We ran LDA on r2SCAN+rVV10 geometries on a free-standing (101) film of 6 cation layers cut from tetragonal (P42/nmc) Hf0.5Zr0.5O2 (indexed on a 3.6 × 3.6 × 5.2 Å cell, Hf and Zr in alternate planes, bare, doped with 1 N for O and 1 F for O per 45 Å² cell, dopants in the outermost cation layer) (remark: the same calculation in r2SCAN+rVV10 missed its lab check; the doped film is only metastable; the doped film is only metastable with the dopants in the middle) and found that its dopant E_seg vs. mid-film position (favorable if negative) is -0.888 eV per N.